Calculated properties

According to DFT (PBEsol), the (014) surface plane of UTi (Pmma) has a work function φ of 3.9 eV. At the r2SCAN+rVV10 level, the (10-10) surface plane of Sc4MnCo6Si (P-3m1) shows a work function φ of 3.6 eV. According to r2SCAN meta-GGA, the (101) surface of WMn2B2C (Cmmm) has a work function φ of 4.6 eV. At the r2SCAN+rVV10 level, the (530) surface plane of kravtsovite (PdAg2S) shows a work function φ of 4.4 eV.